First-principles data

With PBEsol on r²SCAN geometries, we obtain for dissolved Os in V2N (space group P-31m) (rich limits set by the pure elements or spontaneous vacancies, ignoring other compounds) (remark: the same calculation in r2SCAN missed its lab check) an equilibrium activation energy of diffusion by V vacancies, from its most stable site (V-rich) of 5.58 eV and an equilibrium activation energy of diffusion by V vacancies, from its most stable site (N-rich) of 3.90 eV.